Simulation summary

When AlB5N4P2 (P3m1) is calculated with PET-OMat-S (machine-learned potential) (remark: doubtful: it includes the strain energy of another functional's geometry), the E_form is -0.21 eV atom⁻¹.
When Hf2ZrTiO8 (Cmmm) is calculated with r²SCAN, the E_form is -3.70 eV atom⁻¹.
We ran GGA-PBEsol on GeScSbSe4 (I-4m2) and found that its E_form is -0.68 eV atom⁻¹.
When Hf2TiNb2N5 (Immm) is calculated with SevenNet-0 (machine-learned potential), the E_form is -1.48 eV atom⁻¹.
When Al7As6Sb (R3m) is calculated with PET-OMAD-S (machine-learned potential), the E_form is -0.37 eV atom⁻¹.
When Ag2LaPS4 (C2/m) is calculated with GGA-PBEsol, the E_form is -0.62 eV atom⁻¹.
We ran r²SCAN on SrTaNO2 (Pmm2) (remark: doubtful: it includes the strain energy of another functional's geometry) and found that its E_form is -2.64 eV atom⁻¹.
When SnSiO4 (R-3m) is calculated with GGA-PBEsol, the E_form is -2.05 eV atom⁻¹.
We ran GGA-PBEsol on InGa2SbBi2 (P3m1) and found that its E_form is 0.01 eV atom⁻¹.
We ran MACE-MPA-0 (machine-learned potential) on GeHf3O8 (R3m) and found that its E_form is -3.02 eV atom⁻¹.
When Sn3C (P3m1) is calculated with PET-OMat-S (machine-learned potential), the E_form is 0.53 eV atom⁻¹.
We ran GGA-PBEsol on YTi2Si2 (P-3m1) and found that its E_form is -0.43 eV atom⁻¹.
We ran revPBE+D3(BJ) on a two-dimensional (2D) nanosheet of LiSbSeTe and found that its E_form is -0.39 eV atom⁻¹.
When BaPbTi2O6 (Pm) is calculated with GGA-PBE (remark: doubtful: it includes the strain energy of another functional's geometry), the E_form is -2.89 eV atom⁻¹.
We ran r²SCAN on ZrPtS2Se2 (P2/m) (remark: doubtful: it includes the strain energy of another functional's geometry) and found that its E_form is -0.97 eV atom⁻¹.
When MgGeN2 (P3m1) is calculated with LDA, the E_form is -0.66 eV atom⁻¹.